Compound, Space group, Case, Theory, Remark, Result
TlIn4I5, C2/m, "neutral In vacancy (site 2 of 2), 30-atom cell, from the pure elements", LDA, doubtful: it includes the strain energy of another functional's geometry, E_form 0.65 eV
Ti2PtNiCu2Al2, "P-4m2, tetragonal", "neutral Ti on the Ni site (Ti_Ni), 32-atom supercell", r2SCAN, -, spin polarisation in the vicinity of the Fermi level -3.48 %
MnSnSe4, -, "neutral Se-on-Sn antisite in a sheet, 36-atom cell, from the pure elements", MACE-MPA-0 (machine-learned potential), -, E_form 1.36 eV
BaAl4O7, "P63/m, hexagonal", -, r2SCAN, -, calculated E_gap 5.30 eV
Ta2Mo5 (10-11), "R-3m, rhombohedral", d_slab = 11.4 Å, MGGAC, -, work function φ 3.93 eV
CuAl3, "I4/mmm, tetragonal", "Ga replacing Al (Ga_Al) (site 1 of 2), 1 in every 24 substituted", PBEsol, -, density of states within about 0.4 eV of the Fermi energy 0.366 states/eV per atom
MnSn, P6/mmm, "(10-11) surface, 4.2 Å film", PBEsol+DMFT, -, calculated E_gap 0.00 eV
stephanite (Ag5SbS4), -, "P replacing Sb (P_Sb), 1 in every 4 substituted", HSE06, -, "lattice parameter a 7.713 angstrom; unit cell dimension b 12.42 angstrom; lattice constant c 9.080 angstrom; ⟨dNN⟩ (dopant site, 3-fold coordination) 2.141 angstrom; relative change in volume per atom -0.835 %"
YSc3Al2N6, C2/m, "neutral Y-on-Sc antisite (site 2 of 2), 36-atom cell", PBEsol, -, calculated largest gap near EF 0.232 eV; calculated ε(lowest unoccupied) − ε(highest occupied) 0.232 eV
Mn4CrSe8, R-3m, "Ge substituting for Mn (site 1 of 2), 1 in 8", r2SCAN, -, density of states within about 0.4 eV of the Fermi energy 0.304 states/eV per atom; spin polarisation in the vicinity of the Fermi level 95.84 %; net spin magnetization integrated over the cell 31 μB; largest atomic spin magnetic moment 4.366 μB
Rh6CuAl5, C2/m, "neutral Rh-on-Al antisite (site 1 of 3), 36-atom cell, from the pure elements", PBEsol, -, E_form 3.27 eV
MnCr2WO8 (100), "Cmmm, orthorhombic", d_slab = 9.5 Å, r2SCAN, not the ground state, work function φ 5.74 eV
plumbic oxide (001), "Pnma, orthorhombic", d_slab = 11.3 Å, HSE06, doubtful: it includes the strain energy of another functional's geometry, surface formation energy 1.12 J/m²
SrMgGe3 (001), "Cmcm, orthorhombic", d_slab = 4.0 Å, r2SCAN, -, work function φ 3.78 eV
SbAsO3, "P21/c, monoclinic", "sheet, thickness 1 layer", HSE06+D3, -, calculated lowest direct bandgap 5.378 eV
Sr4RhAg2, -, "(110) film, ca. 13 Å thick, in the ordered crystal's own setting, outermost Sr sites occupied by Na", HSE06, -, calculated E_gap 0.00 eV